| compound | system | functional | theoretical band gap [eV] | experiment |
|---|---|---|---|---|
| zinc blende ZnS | under uniaxial strain of -1% in the [110] direction | GW (G0W0 from PBE) | 3.11 | unstrained ZnS (β, F-43m): band gap 3.6 eV (0 K) |